* Tl$_3$Sr$_2$PaO$_6$ (space group C2/m): r2SCAN volume per atom 18.7 Å^3/atom
* BaPdZnSn$_2$ (space group P4/nmm): r2SCAN volume per atom 25.0 Å^3/atom
* Sc3Cu2Ag (space group P4/mmm): r2SCAN volume per atom 17.9 Å^3/atom
* C$_{10}$H$_{15}$NO$_2$S (space group P2$_1$): r²SCAN+rVV10 volume per atom 8.6 Å^3/atom